Simulation summary

When an Os monomer on Ru(10-10) is calculated with DFT-PBEsol (remark: functionals disagree on its spin), the distance to the closest Ru atom at the energetically most favorable site is 2.48 Å, the height h at the preferred adsorption site, above the top atom of the clean surface is 1.40 Å, the net atomic charge from Bader analysis at the most stable site is -0.15 e and the adatom spin moment magnitude (Hirshfeld) at the preferred adsorption site is 0.00 μB.
We ran rev-vdW-DF2 on a lone Re ad-atom directly on RuAl(110), with no layer in between and found that its shortest distance to an Ru atom at the transition state of the lowest-barrier hop is 2.24 Å, its saddle-point height over the outermost atom of the clean surface, lowest-energy hopping path is 1.65 Å, its Bader partial charge at the lowest-barrier hop's transition state is -0.68 e and its size of the adatom's Hirshfeld spin moment at the activated state of the easiest hop is 0.00 μB.